Computed values

Q: What does r²SCAN give for a Ga atom (bonded to 4 O; 3.01 Å from the defect) at interstitial H (charge -1; as H on metal; nearest metals Zn at 1.7 Å, Zn at 1.8 Å, Ga at 3.0 Å, Ga at 3.0 Å and Zn at 3.2 Å) in InGaZnO$_4$ (amorphous) (remark: not checked against measurements; a learned potential made the glass; usually not the lowest form at this charge; without the cell's charged background, about 0.2 eV higher per unit of positive charge; with the core hole its sign may differ)?
A: The Ga 1s binding energy shift without final-state effects, relative to the Ga average in the defect-free film is 0.28 eV and the initial-state ΔBE(Ga 1s) vs. the same atom without the defect is 0.00 eV.

Q: What does r²SCAN give for a Ga atom (bonded to 5 O; 3.86 Å from the defect) at an O vacancy (charge 0; the missing O was bonded to 3 Ga; nearest metals Ga at 1.6 Å, Ga at 1.6 Å, Ga at 1.9 Å, Ga at 3.4 Å and Ga at 3.5 Å) in Ga$_2$O$_3$ (amorphous) (remark: not checked against measurements; a learned potential made the glass; with the core hole its sign may differ)?
A: The Ga 1s binding energy shift without final-state effects, relative to the Ga average in the defect-free film is 0.55 eV and the initial-state ΔBE(Ga 1s) vs. the same atom without the defect is 0.34 eV.

Q: What does r²SCAN give for a Ga atom (bonded to 4 O; 3.85 Å from the defect) at an O vacancy holding two H (charge +2; as one H on metal and a hydroxyl; the missing O was bonded to 2 In, 1 Ga and 1 Zn; nearest metals Zn at 2.0 Å, Ga at 2.1 Å, In at 2.5 Å, In at 2.9 Å and Ga at 3.2 Å) in amorphous InGaZnO_x (In/Ga/Zn molar ratio 1/2/1) (remark: not checked against measurements; a learned potential made the glass; without the cell's charged background, about 0.2 eV higher per unit of positive charge; with the core hole its sign may differ)?
A: The Ga 1s binding energy shift without final-state effects, relative to the Ga average in the defect-free film is -0.13 eV and the initial-state ΔBE(Ga 1s) vs. the same atom without the defect is -0.12 eV.

Task: estimate the r²SCAN result for a Ga atom (bonded to 4 O; 2.95 Å from the defect) at an O vacancy holding one H (charge +1; as H on metal; the missing O was bonded to 2 In and 1 Ga; nearest metals Ga at 1.8 Å, In at 2.6 Å, In at 2.6 Å, Ga at 2.9 Å and In at 3.6 Å) in amorphous In-Ga oxide (In:Ga = 3:1) (remark: not checked against measurements; a learned potential made the glass; without the cell's charged background, about 0.2 eV higher per unit of positive charge; with the core hole its sign may differ).
Answer: Ga 1s binding energy shift without final-state effects, relative to the Ga average in the defect-free film 0.05 eV and initial-state ΔBE(Ga 1s) vs. the same atom without the defect 0.03 eV

Task: estimate the r²SCAN result for a Ga atom (bonded to 4 O; 3.92 Å from the defect) at an O vacancy holding one H (charge -1; as H on metal; the missing O was bonded to 1 In and 2 Ga; nearest metals Ga at 1.4 Å, In at 1.9 Å, Ga at 2.1 Å, In at 3.4 Å and Ga at 3.5 Å) in amorphous InGaZnO_x (In/Ga/Zn molar ratio 1/4/1) (remark: not checked against measurements; a learned potential made the glass; metals trap two of the electrons, and in HSE06 such forms are almost never as stable as charge +1; without the cell's charged background, about 0.2 eV higher per unit of positive charge; with the core hole its sign may differ).
Answer: Ga 1s binding energy shift without final-state effects, relative to the Ga average in the defect-free film -0.39 eV and initial-state ΔBE(Ga 1s) vs. the same atom without the defect -0.12 eV

Task: estimate the r²SCAN result for a Ga atom (bonded to 4 O; 3.55 Å from the defect) at an O vacancy (charge +2; the missing O was bonded to 1 Ga and 3 Zn; nearest metals Ga at 2.5 Å, Zn at 2.6 Å, Zn at 2.7 Å, Zn at 2.8 Å and Ga at 3.6 Å) in amorphous GaZnO_x (Ga/Zn = 1/1) (remark: not checked against measurements; a learned potential made the glass; includes a lasting rearrangement of the glass; without the cell's charged background, about 0.2 eV higher per unit of positive charge; with the core hole its sign may differ).
Answer: Ga 1s binding energy shift without final-state effects, relative to the Ga average in the defect-free film 0.32 eV and initial-state ΔBE(Ga 1s) vs. the same atom without the defect 0.32 eV

Q: What does r²SCAN give for a Ga atom (neighbours O at 1.80, 1.85, 1.86 and 1.87 Å; nearest metal Zn at 2.72 Å) in amorphous Ga-Zn oxide (Ga:Zn = 1:2) (defect-free, quenched sample 2) (remark: not checked against measurements; a learned potential made the glass)?
A: The Ga 1s binding energy shift without final-state effects, relative to the Ga average in the defect-free film is -0.63 eV.

Task: estimate the r²SCAN result for a Ga atom (with a share of the trapped electrons; neighbours O at 1.85, 1.87 and 1.96 Å; nearest metal In at 2.74 Å; 3.33 Å from the defect) at interstitial H (charge -1; as a hydroxyl; nearest metals In at 2.5 Å, In at 2.7 Å, Zn at 2.7 Å, In at 2.8 Å and Ga at 3.0 Å) in amorphous In-Ga-Zn oxide (In:Ga:Zn = 2:1:1) (remark: not checked against measurements; a learned potential made the glass; metals trap two of the electrons, and in HSE06 such forms are almost never as stable as charge +1; includes a lasting rearrangement of the glass; without the cell's charged background, about 0.2 eV higher per unit of positive charge; with the core hole its sign may differ).
Answer: Ga 1s binding energy shift without final-state effects, relative to the Ga average in the defect-free film 0.32 eV and initial-state ΔBE(Ga 1s) vs. the same atom without the defect 0.47 eV

Q: What does r²SCAN give for a Ga atom (bonded to 4 O; 3.99 Å from the defect) at an O vacancy holding two H (charge +2; as one H on metal and a hydroxyl; the missing O was bonded to 3 In; nearest metals In at 2.0 Å, In at 2.2 Å, In at 2.2 Å, Ga at 3.0 Å and Zn at 3.1 Å) in amorphous In-Ga-Zn oxide (In:Ga:Zn = 4:2:3) (remark: not checked against measurements; a learned potential made the glass; without the cell's charged background, about 0.2 eV higher per unit of positive charge; with the core hole its sign may differ)?
A: The Ga 1s binding energy shift without final-state effects, relative to the Ga average in the defect-free film is 0.40 eV and the initial-state ΔBE(Ga 1s) vs. the same atom without the defect is 0.30 eV.

Q: What does r²SCAN give for a Ga atom (bonded to 4 O; 3.89 Å from the defect) at an O vacancy holding one H (charge +1; as H on metal; the missing O was bonded to 3 Ga; nearest metals Ga at 2.0 Å, Ga at 2.2 Å, Ga at 2.7 Å, Ga at 3.0 Å and Ga at 3.3 Å) in amorphous In-Ga oxide (In:Ga = 1:5) (remark: not checked against measurements; a learned potential made the glass; includes a lasting rearrangement of the glass; without the cell's charged background, about 0.2 eV higher per unit of positive charge; with the core hole its sign may differ)?
A: The Ga 1s binding energy shift without final-state effects, relative to the Ga average in the defect-free film is 0.19 eV and the initial-state ΔBE(Ga 1s) vs. the same atom without the defect is 0.11 eV.

Q: What does r²SCAN give for a Ga atom (bonded to 4 O; 3.56 Å from the defect) (the higher in shift of 2 such) at an O vacancy holding one H (charge +1; as H on metal; the missing O was bonded to 1 In and 2 Ga; nearest metals Ga at 2.1 Å, Ga at 2.4 Å, In at 2.7 Å, Zn at 3.2 Å and Zn at 3.2 Å) in amorphous InGaZnO_x (In/Ga/Zn molar ratio 2/1/2) (remark: not checked against measurements; a learned potential made the glass; without the cell's charged background, about 0.2 eV higher per unit of positive charge; with the core hole its sign may differ)?
A: The Ga 1s binding energy shift without final-state effects, relative to the Ga average in the defect-free film is 0.43 eV and the initial-state ΔBE(Ga 1s) vs. the same atom without the defect is 0.37 eV.

Task: estimate the r²SCAN result for a Ga atom (bonded to 4 O; 3.21 Å from the defect) at interstitial H (charge -1; as H on metal; nearest metals Ga at 1.6 Å, In at 2.5 Å, In at 2.7 Å, Ga at 3.2 Å and Ga at 3.3 Å) in amorphous InGaZnO_x (In/Ga/Zn molar ratio 3/2/1) (remark: not checked against measurements; a learned potential made the glass; usually not the lowest form at this charge; includes a lasting rearrangement of the glass; without the cell's charged background, about 0.2 eV higher per unit of positive charge; with the core hole its sign may differ).
Answer: Ga 1s binding energy shift without final-state effects, relative to the Ga average in the defect-free film 0.54 eV and initial-state ΔBE(Ga 1s) vs. the same atom without the defect -0.23 eV

Task: estimate the r²SCAN result for a Ga atom (neighbours O at 1.87, 1.90, 1.92 and 2.01 Å; H at 1.78 Å; nearest metal Ga at 3.13 Å; 1.78 Å from the defect) at an O vacancy holding one H (charge -1; as H on metal; the missing O was bonded to 1 In and 2 Ga; nearest metals Zn at 1.7 Å, In at 1.8 Å, In at 2.3 Å, In at 2.4 Å and Ga at 3.5 Å) in amorphous InGaZnO_x (In/Ga/Zn molar ratio 4/1/1) (remark: not checked against measurements; a learned potential made the glass; metals trap two of the electrons, and in HSE06 such forms are almost never as stable as charge +1; without the cell's charged background, about 0.2 eV higher per unit of positive charge; with the core hole its sign may differ).
Answer: Ga 1s binding energy shift without final-state effects, relative to the Ga average in the defect-free film 0.07 eV and initial-state ΔBE(Ga 1s) vs. the same atom without the defect 0.22 eV

Q: What does r²SCAN give for a Ga atom (bonded to 4 O; 3.48 Å from the defect) at interstitial H (charge -1; as H on metal; nearest metals Ga at 1.7 Å, In at 2.0 Å, Ga at 3.3 Å, In at 3.3 Å and In at 3.4 Å) in amorphous InGaO_x (In/Ga = 1/1) (remark: not checked against measurements; a learned potential made the glass; usually not the lowest form at this charge; without the cell's charged background, about 0.2 eV higher per unit of positive charge; with the core hole its sign may differ)?
A: The Ga 1s binding energy shift without final-state effects, relative to the Ga average in the defect-free film is -0.28 eV and the initial-state ΔBE(Ga 1s) vs. the same atom without the defect is 0.00 eV.

Task: estimate the r²SCAN result for a Ga atom (bonded to 5 O; 3.60 Å from the defect) at an O vacancy (charge 0; the missing O was bonded to 3 Ga; nearest metals Ga at 1.4 Å, Ga at 1.5 Å, Ga at 2.1 Å, Ga at 3.2 Å and Ga at 3.3 Å) in amorphous GaZnO_x (Ga/Zn = 5/1) (remark: not checked against measurements; a learned potential made the glass; with the core hole its sign may differ).
Answer: Ga 1s binding energy shift without final-state effects, relative to the Ga average in the defect-free film 0.09 eV and initial-state ΔBE(Ga 1s) vs. the same atom without the defect 0.07 eV

Q: What does r²SCAN give for a Ga atom (neighbours O at 1.81, 1.84, 1.87 and 1.87 Å; nearest metal Ga at 3.10 Å; 3.6 Å from the defect) at an O vacancy (charge +2; the missing O was bonded to 1 In and 2 Ga; nearest metals Ga at 1.8 Å, Ga at 2.2 Å, In at 2.7 Å, Ga at 3.5 Å and Ga at 3.5 Å) in amorphous InGaO_x (In/Ga = 1/2) (remark: not checked against measurements; a learned potential made the glass; includes a lasting rearrangement of the glass; without the cell's charged background, about 0.2 eV higher per unit of positive charge; with the core hole its sign may differ)?
A: The Ga 1s binding energy shift without final-state effects, relative to the Ga average in the defect-free film is -0.41 eV and the initial-state ΔBE(Ga 1s) vs. the same atom without the defect is -0.50 eV.